First-principles data

Compound	Symmetry	Case	Theory	Work function Φ [eV]
ZnCuPtTa (110)	F4̄3m, No. 216	17.4 Å slab	OFR2	4.61